Calculated properties

clean TiN(100) surface after addition of 1.4 Cl/nm², recoil ejection of TiCl from the surface, kick along the outward normal to the group TiCl as a whole, which has 5 Ti-N bonds to the surface and whose Ti lies 2.35 Å below the highest atom, 0.71 nm² cell at 0 K, one trajectory after a recoil of 8.739 eV | r²SCAN molecular dynamics | magnetic moment summed over the atomic spheres of the TiCl at 153.86 fs: 2.06 μB | magnetic moment summed over the atomic spheres of the TiCl at 201.58 fs: 2.00 μB